{"compound": "amorphous SiO2 with 2.1 OSiMe3 and 2.1 OH groups per nm²", "system": "recoil ejection of OH from the surface, COM kick to OH along the outward normal, E_recoil = 8.33 eV, 1 O-Si bond to slab, group's O at depth 4.09 Å from topmost atom, A_cell = 1.45 nm², T = 0 K, one run", "method": "r2SCAN molecular dynamics", "remark": "may be off, as the trajectory didn't conserve energy well; a learned potential made the glass", "E_k of OH normal to the surface (t = 200.13 fs) [eV]": 0.02, "E_k of OH normal to the surface (t = 288.63 fs) [eV]": 0.04, "E_k of OH normal to the surface (t = 366.63 fs) [eV]": 0.04, "E_k of OH normal to the surface (t = 428.13 fs) [eV]": 0.07, "E_k of OH normal to the surface (t = 486.63 fs) [eV]": 0.06, "E_k of OH normal to the surface (t = 557.13 fs) [eV]": 0.04}